First-principles data

rev-vdW-DF2 gives Be2Mg3Se5 [R3m] an enthalpy of formation of -1.02 eV per atom.

r²SCAN gives ordered Cs<sub>0.75</sub>K<sub>0.25</sub>I [Cmmm, orthorhombic] an effective mass of electrons of 0.36 m_0.

HSE06 predicts that HgZn<sub>3</sub>S<sub>3</sub>Te [R3m, rhombohedral] (ε_[1-100] = -0.8%, uniaxial) has an energy difference ΔE with respect to the unstrained lattice of 0.316 meV atom⁻¹ and a σ (uniaxial, tension positive) of -0.586 GPa.

optB88-vdW gives KAuSeS [Pmc21] an effective mass of electrons of 0.73 m_0.

LDA predicts that Ni2AgCuIn2 [P3m1] (-1% biaxial strain in the (11-20) plane) has a cell volume per atom of 14.3 Å3/atom.

LDA predicts that Mg2SiO4 [Cmc21] (at 20 GPa) has a calculated bandgap of 5.96 eV. In experiments on Mg2SiO4 (forsterite, Pnma) at ambient pressure, the optical gap is 7.5 eV (single crystal, onset of absorption, possibly excitonic, band gap may be higher, optical transmission).

vdW-DF3-opt1 predicts that ordered Sn<sub>0.5</sub>Ge<sub>0.5</sub>O<sub>2</sub> [I4<sub>1</sub>md, tetragonal] has a cell volume per atom of 10.9 Å3/atom.

r2SCAN+SOC gives Si<sub>11</sub>C [P3m1, trigonal] an enthalpy of formation of 0.18 eV per atom.